At the ωB97X-D3(BJ) level, gaseous SiCl2(thf) (name: dichloro(tetrahydrofuran)silicon) shows a smallest silicon–chlorine internuclear separation (central atom to ligand) of 2.121 Å, a longest Si–Cl distance from the central atom to a ligand of 2.147 Å, a R_Si–O of 1.964 Å, a θ(Cl–Si–Cl) of 99 deg, a smallest Cl–Si–O bond angle of 91 deg and a largest angle subtended at Si by Cl and O of 92 deg.

At the ωB97X-D3(BJ) level, gaseous SiCl2(OtBu) (name: (tert-butoxo)dichlorosilicon) shows a smallest silicon–chlorine internuclear separation (central atom to ligand) of 2.047 Å, a longest Si–Cl distance from the central atom to a ligand of 2.067 Å, a R_Si–O of 1.618 Å, a θ(Cl–Si–Cl) of 108 deg, a smallest Cl–Si–O bond angle of 106 deg and a largest angle subtended at Si by Cl and O of 112 deg.

At the ωB97X-D3(BJ) level, gaseous SiCl2(OH) (name: dichloro(hydroxo)silicon) shows a smallest silicon–chlorine internuclear separation (central atom to ligand) of 2.040 Å, a longest Si–Cl distance from the central atom to a ligand of 2.057 Å, a R_Si–O of 1.637 Å, a θ(Cl–Si–Cl) of 110 deg, a smallest Cl–Si–O bond angle of 106 deg and a largest angle subtended at Si by Cl and O of 110 deg.

According to ωB97X-D3(BJ), gaseous SiCl3Br⁻ (doublet, anion of: bromotrichlorosilane) has a smallest silicon–chlorine internuclear separation (central atom to ligand) of 2.105 Å, a longest Si–Cl distance from the central atom to a ligand of 2.216 Å, a R_Si–Br of 2.472 Å, a smallest Br–Si–Cl bond angle of 97 deg, a largest angle subtended at Si by Br and Cl of 155 deg and a smallest ∠(Cl–Si–Cl) of 98 deg.

According to ωB97X-D3(BJ), gaseous SiCl2(thf)⁻ (doublet, in loosely held pieces, anion of: dichloro(tetrahydrofuran)silicon) has a minimum interatomic separation between Si and Cl of 2.208 Å and a R_Si–O of 4.886 Å.